Ni2ZrGa (P63/mmc) by DFT (r2SCAN) → average interband contribution to Im(ε) in the 800–2500 nm range 23
LaMg2Ru (Pnma) by DFT (r2SCAN) → average interband contribution to Im(ε) in the 800–2500 nm range 27
Pd₃PtAl₃Ge (R3) by DFT (r2SCAN) → average interband contribution to Im(ε) in the 800–2500 nm range 18
V₂Mn₃Ga (Cmmm) by DFT (r2SCAN) → average interband contribution to Im(ε) in the 800–2500 nm range 23
WMo₂ (Cmcm) by DFT (r2SCAN) → average interband contribution to Im(ε) in the 800–2500 nm range 20
BaZnGa₂Ge (Imm2) by DFT (r2SCAN) → average interband contribution to Im(ε) in the 800–2500 nm range 28
IrPtAg (P4/nmm) by DFT (r2SCAN) → average interband contribution to Im(ε) in the 800–2500 nm range 77
Rh₄AgZn₅ (P4/mmm) by DFT (r2SCAN) → average interband contribution to Im(ε) in the 800–2500 nm range 24
Y2AlSn2 (Immm) by DFT (r2SCAN) → average interband contribution to Im(ε) in the 800–2500 nm range 21
Ca4Rh3C5 (C2/m) by DFT (r2SCAN) → average interband contribution to Im(ε) in the 800–2500 nm range 14
Zr2FeCu (P4/mmm) by DFT (r2SCAN) → average interband contribution to Im(ε) in the 800–2500 nm range 31
Ni₃PtGe₄ (Pm) by DFT (r2SCAN) → average interband contribution to Im(ε) in the 800–2500 nm range 27